Cr$_2$PBi (space group P$\bar{6}$m2) by revPBE → magnetic moment 1.50 μB/atom
TaWCN (space group Pmm2), biaxially strained by -2% in the (001) plane by TPSS → density of states within about 0.2 eV of the Fermi level 0.093 states/eV per atom